According to r²SCAN+rVV10, a single Pd adatom on a pseudomorphic Pd overlayer one atomic layer thick on Cu(111) (remark: this method missed its lab check on metal adatoms; the adatom is metastable, as it's lower once it enters or rearranges the surface; the added element's arrangement is assumed) has a ΔE$_{ads}$ from the free atom (negative = exothermic) of -3.226 eV.